Calculated properties

formula; symmetry; system; functional; remark; result; expt.
MnFe14Co; Cmmm; neutral Fe vacancy (site 2 of 6), cell size N_atoms = 32; DFT (PBEsol); -; "DOS within ~0.4 eV of E_F 1.060 states/eV per atom; degree of spin polarisation around E_F 27.65 %; total spin moment m_s of the cell 64.08 μ_B; largest local magnetic moment (spin contribution) 2.330 μ_B"; -
WMoS3Se; -; neutral S on the W site in a sheet, cell size N_atoms = 36; DFT (r2SCAN); doubtful; VBM depth below vacuum 5.6 eV; -
SrPdP; P-6m2; (11-20) facet, 6.1 Å slab; BLYP; doubtful: it includes the strain energy of another functional's geometry; surface formation energy 0.8 J/m2; -
B4P2AsSb; Cm; S at the As position, sublattice concentration 1/4; hybrid DFT (HSE06); doubtful: it includes the strain energy of another functional's geometry; energy of substitution 1.6 eV; -
Ta3Ru2Al; P4/mmm; (110) facet, 6.3 Å slab; r2SCAN+SOC; -; WF 4.6 eV; -
c-boron arsenide; -; -; DFT (r2SCAN); -; unit-cell parameter a 4.787 angstrom; a = 4.777 Å (cubic, 298 K)
Co4P4TeSe3; Pc; -; SevenNet-0 (machine-learned potential); -; cell volume per atom 15 A^3/atom; -
YZrN2; P4/mmm; -; PET-OMat-S (machine-learned potential); -; "shear modulus (VRH average) 138.3 GPa; VRH Young's modulus 334.2 GPa; C11 360.4 GPa; C12 122.2 GPa; C13 85.74 GPa; C33 410.6 GPa"; -
Ca3InO; P6_3/mmc; -; HISS; -; DOS within ~0.2 eV of E_F 0.634 states/eV per atom; -
Ag2NiGaF8; Cmmm; (010) surface, 3.7 Å film; DFT (PBEsol); -; total magnetic moment per atom 0.1 μB/atom; -
FeCoGa; I4mm; neutral Fe vacancy, cell size N_atoms = 27; DFT (PBEsol); -; "average outward relaxation of the first-neighbor shell around the defect -0.020 angstrom; maximum host-atom displacement 0.249 angstrom"; -
LaTa2Fe3; P4/mmm; (110) surface, 10.7 Å film; DFT (r2SCAN); -; total magnetic moment per atom 0.6 μB/atom; -
Y4ScAu5; P4/mmm; (110) facet, 9.9 Å slab; vdW-DF3-opt2; doubtful: it includes the strain energy of another functional's geometry; surface formation energy 1.2 J/m2; -
RbLaSe2; R-3m; (11-20) facet, 8.8 Å slab; DFT (PBEsol); -; computed energy band gap 2.2 eV; -
Ti3Te; Pm-3n; neutral Ti on the Te site, 32-atom supercell, Ti-rich conditions; DFT (r2SCAN); -; energy of formation 0.0 eV; -
SrCaMo2O8; I-4m2; neutral O vacancy (site 2 of 2), 36-atom cell, μ_i = μ_i(pure element); DFT-LDA; doubtful: it includes the strain energy of another functional's geometry; energy of formation 5.6 eV; -